First-principles data

formula, space group, system, theory, result, observed
tungsten phosphide (WP), "P6̄m2, no. 187", -, r2SCAN, unit cell dimension a 3.236 Å; lattice parameter c 3.193 Å; ρ_calc 12.32 g/cc; average nearest-neighbour interatomic distance 2.457 Å; average nearest-neighbor distance around P (CN = 6) 2.457 Å, "WP (MnP type, Pnma): density 12.06 g/cm³ (direct density measurement)"
Al₆C₃N₂, "R3̄m, no. 166", "Br substituting for C (4-fold site), on 1 of 9 sublattice sites", PBEsol, "unit cell dimension a 3.302 Å; lattice parameter c 40.88 Å; ⟨d_NN⟩ (dopant site, 4-fold coordination) 2.524 Å; change in average atomic volume 3.978 %", -
β-Ga2O3, C2/m, "Ta substituting for Ga (4-fold site), 1 in 16", r2SCAN, "unit cell dimension a 12.14 Å; b-axis lattice constant 3.045 Å; lattice parameter c 5.980 Å; ⟨d_NN⟩ (dopant site, 4-fold coordination) 1.954 Å; change in average atomic volume 1.786 %", -
gallium aluminum arsenide (Ga₃AlAs₄), "P3m1, no. 156", "Si substituting for As (site 1 of 4), on 1 of 16 sublattice sites", r2SCAN, "unit cell dimension a 3.990 Å; lattice parameter c 13.20 Å; ⟨d_NN⟩ (dopant site, 4-fold coordination) 2.396 Å; change in average atomic volume -0.266 %", -
silver gallium telluride (AgGaTe₂), "I4̄2d, no. 122", "Nb substituting for Ag, 12.5% Nb-doped", r2SCAN, "unit cell dimension a 6.335 Å; lattice parameter c 12.31 Å; ⟨d_NN⟩ (dopant site, 4-fold coordination) 2.690 Å; change in average atomic volume 0.751 %", -
intermetallic Zr₂AuAg, "P4/mmm, no. 123", -, r2SCAN, unit cell dimension a 3.084 Å; lattice parameter c 8.266 Å; ρ_calc 10.29 g/cc; average nearest-neighbour interatomic distance 2.991 Å; min. internuclear distance 2.977 Å, -
YRuZn2, I4/mmm, "Hg substituting for Zn, 1 in 16", r2SCAN, "unit cell dimension a 4.044 Å; lattice parameter c 8.301 Å; ⟨d_NN⟩ (dopant site, 12-fold coordination) 2.945 Å; change in average atomic volume 1.325 %", -
orthorhombic BeSiN2, Pna21, -, r2SCAN, unit cell dimension a 4.971 Å; b-axis lattice constant 5.741 Å; lattice parameter c 4.673 Å, "a = 2.869, c = 4.668 Å (mean value; basic cell, superstructure ignored, on the paper's own axes)"